Computed values

- hexagonal GeO$_{2}$, Sc$_{Ge}$ center: r2SCAN with HSE06 band edges + a polaron self-interaction correction (remark: less sure for a partly filled d or f shell; the host's gap may be too narrow; this method missed its lab check) (-1/0) thermodynamic transition level above the valence band edge 2.27 eV, (-1/0) thermodynamic transition level below the conduction band edge 3.22 eV
- YAG (Al$_{5}$Y$_{3}$O$_{12}$), Br$_{O}$ center: DD-RSH-CAM (remark: a lower state may be missing; the host's gap may be too wide; this method missed its lab check) (+1/+2) thermodynamic transition level above the valence band edge 2.35 eV, (+1/+2) thermodynamic transition level below the conduction band edge 5.73 eV
- zinc-blende ZnS, Ti$_{i}$ center: r2SCAN with HSE06 band edges (remark: a lower state may be missing; less sure for a partly filled d or f shell; the host's gap may be too narrow; the guest may have taken a host atom's site) (0/+1) thermodynamic transition level above the valence band edge 3.25 eV, (0/+1) thermodynamic transition level below the conduction band edge 0.13 eV
- zircon-type HfSiO$_{4}$, Sr$_{Hf}$ center: DD-RSH-CAM (remark: a charge may not be stable) (-1/0) thermodynamic transition level above the valence band edge 1.86 eV, (-1/0) thermodynamic transition level below the conduction band edge 7.03 eV, (-2/-1) thermodynamic transition level above the valence band edge 2.01 eV, (-2/-1) thermodynamic transition level below the conduction band edge 6.88 eV
- monoclinic HfO$_{2}$, V$_{O}$–V$_{O}$ center, on O bonded to 4 Hf at 2.20 Å on average and O bonded to 3 Hf at 2.08 Å on average, magnetization 1 μB per cell at charge +1 and 0 μB per cell at charge 0: DFT-HSE06 (0/+1) thermodynamic transition level above the valence band edge 4.15 eV, (0/+1) thermodynamic transition level below the conduction band edge 1.57 eV
- luzonite Ga3AlAs4 (P-43m), interstitial P, an ordered alloy: r2SCAN with HSE06 band edges + a polaron self-interaction correction (remark: a lower state may be missing; may be too deep; a charge may not be stable) (0/+1) thermodynamic transition level above the valence band edge 0.76 eV, (0/+1) thermodynamic transition level below the conduction band edge 0.91 eV, (-1/0) thermodynamic transition level above the valence band edge 0.94 eV, (-1/0) thermodynamic transition level below the conduction band edge 0.73 eV
- Ga7AlAs8 (F-43m), interstitial Zn, an ordered alloy: r2SCAN with HSE06 band edges (remark: a lower state may be missing; spin-orbit coupling matters here, and is left out) (+1/+2) thermodynamic transition level above the valence band edge 0.96 eV, (+1/+2) thermodynamic transition level below the conduction band edge 0.53 eV
- corundum (Al$_{2}$O$_{3}$), As$_{Al}$ center, total spin moment of 1 μB in the -3 charge state and 0 μB in the -4 charge state, with a metastable structure in the -4 charge state: DFT-HSE06 (remark: one charge is never the lowest (negative U); an unsure charge correction) (-4/-3) thermodynamic transition level above the valence band edge 7.39 eV, (-4/-3) thermodynamic transition level below the conduction band edge 0.73 eV
- cubic Y$_{2}$O$_{3}$, Ti$_{Y}$ center, Y site surrounded by 6 O atoms averaging 2.28 Å away, m$_{tot}$(q = 0) = 1 μB, m$_{tot}$(q = -1) = 2 μB: DFT-r2SCAN (remark: this method missed its lab check) (-1/0) thermodynamic transition level above the valence band edge 4.54 eV, (-1/0) thermodynamic transition level below the conduction band edge 0.13 eV
- wurtzite AlN (P63mc), Hf on Al's site next to interstitial N, in its lowest form at each charge: DD-r2SCAN (remark: not checked against measurements) (0/+1) thermodynamic transition level above the valence band edge 2.35 eV, ∂(ε(+1/0) − E$_{VBM}$)/∂P -4 meV/GPa, pressure coefficient of E$_{C}$ − ε(+1/0) 48 meV/GPa
- zinc-blende InP, In$_{i}$ center, most stable geometry for each charge state: DFT-HSE06 (+1/+2) thermodynamic transition level above the valence band edge 0.83 eV, ∂(ε(+2/+1) − E$_{VBM}$)/∂P 1 meV/GPa, pressure coefficient of E$_{C}$ − ε(+2/+1) 88 meV/GPa
- anatase TiO2 (I41/amd), Fe on Ti's site, net spin 5 μB at charge -1 and 4 μB at charge -2: DFT-HSE06 (-2/-1) thermodynamic transition level above the valence band edge 3.63 eV, (-2/-1) thermodynamic transition level below the conduction band edge 0.05 eV